Within RPBE ΔSCF on r2SCAN+rVV10 geometries, a C atom (bonded to 3 H and Si; C-Si 1.87 Å; one of 3 alike) of intact adsorbed SiMe4 on (2×2)-O/Ru(0001) (0.25 ML, hcp hollow) (coverage 0.99 per nm²) (remark: not checked against measurements; the hole is probably overscreened in this small cell) is found to have a core-level C 1s binding-energy shift (relative to C bonded to 3 H and Si in gaseous SiMe4, after adding the adsorbate-free surface's work function) of -0.75 eV.

A C atom (bonded to H and 2 C, and to Ga of the surface) of intact adsorbed MgCp2 on clean amorphous InGaZnO4 (coverage 0.86 per nm²) was studied in r2SCAN ΔSCF on r2SCAN+rVV10 geometries (remark: not checked against measurements; one small patch, and a learned potential made the glass; partly dissociated, with a bond stretched by over 18%; at best metastable, as a reacted form is lower), where its C 1s CLS (zero at C attached to H, 2 C and Mg in gas-phase Mg(Cp)2) equals -0.56 eV, its initial-state part of the C 1s shift (relative to C bonded to H, 2 C and Mg in gaseous MgCp2) equals 0.71 eV and its final-state (screening) part of the C 1s shift (relative to C bonded to H, 2 C and Mg in gaseous MgCp2) equals -1.27 eV.

A C atom (bonded to 3 H and C; C-C 1.49 Å) of intact adsorbed acetone on a-Al2O3 functionalized with OH at 7.2 groups/nm² (coverage 0.90 per nm²) was studied in PBEsol ΔSCF on r2SCAN+rVV10 geometries (remark: not checked against measurements; one small patch, and a learned potential made the glass; the surface is metastable, as it has a lower form), where its core-level C 1s binding-energy shift (relative to C bonded to 3 H and C in gaseous acetone) equals 0.33 eV.

A C atom (bonded to 3 H and Al; one of 2 alike) of intact adsorbed AlMe3 on dried amorphous SiO2, with strained, exposed Si and 1.4 free OH per nm² (coverage 0.69 per nm²) was studied in PBEsol ΔSCF on r2SCAN+rVV10 geometries (remark: not checked against measurements; one small patch, and a learned potential made the glass; the surface is metastable, as it has a lower form; partly dissociated, with a bond stretched by over 18%; at best metastable, as a reacted form is lower), where its C 1s photoelectron binding-energy shift ΔEb, taking C bonded to 3 H and Al in gaseous (CH3)3Al as zero equals 0.18 eV.